{"compound": "reaction CO* → C* + O* on Al-terminated D023-ZrAl3(110)", "method": "rev-vdW-DF2", "remark": "not checked against measurements", "reaction energy (each species adsorbed separately) [eV]": -1.55}